First-principles data

When a freestanding sheet of In2BiSbTe6 (Pm) (2-layer slab) is calculated with PBEsol+D3 (remark: doubtful: the gap is so narrow that the bands may be crossed or inverted), the calculated minimum direct band gap is 0.352 eV.